Q: What does r2SCAN give for CsF6Tc (R-3m, rhombohedral)?
A: The a-axis lattice constant is 7.950 Å, the cell parameter along the c axis is 7.935 Å, the theoretical density is 3.955 g/cm³, the average nearest-neighbor distance is 2.027 Å and the mean bond length at the Cs site for 12-fold coordination is 3.162 Å.

Q: What does r2SCAN+D3(BJ) give for InScSe3 (Cmc2_1, orthorhombic)?
A: The a-axis lattice constant is 3.884 Å, the unit-cell parameter b is 19.16 Å, the cell parameter along the c axis is 6.856 Å, the theoretical density is 5.165 g/cm³, the average nearest-neighbor distance is 2.642 Å and the mean bond length at the In site for 3-fold coordination is 2.595 Å.

Task: estimate the PBEsol result for Ga substituting for Co in MnCo2Sn (Fm-3m) (25% Ga).
Answer: a-axis lattice constant 6.041 Å, average distance from the dopant site to its 8 nearest neighbors 2.657 Å and volume change per atom 7.273 %

Q: What does r2SCAN give for the point defect Tl_K in F5H4K (C2/c, monoclinic) (1 in 4)?
A: The a-axis lattice constant is 8.844 Å, the unit-cell parameter b is 12.93 Å, the cell parameter along the c axis is 6.249 Å, the average distance from the dopant site to its 8 nearest neighbors is 2.864 Å and the volume change per atom is 1.717 %.